Computed values

| compound | symmetry | functional | calculated band-gap energy [eV] |
|---|---|---|---|
| PuZn2P2 | No. 164 | r2SCAN | 0.0 |
| CaCuN | No. 63 | HSE06 | 1.4 |
| Pd5HgSe | No. 123 | HSE06 | 0.0 |
| Ag2MnV2Te6 | No. 12 | r2SCAN+rVV10 | 0.0 |
| Sr2CoMoO6 | No. 12 | r2SCAN+U | 1.9 |
| CaMo2O(PO4)2 | No. 62 | r2SCAN+U | 3.1 |
| usovite-type Ba2CaCoV2F14 | - | HSE06 | 3.6 |
| AgGa3Al | No. 51 | r2SCAN | 0.0 |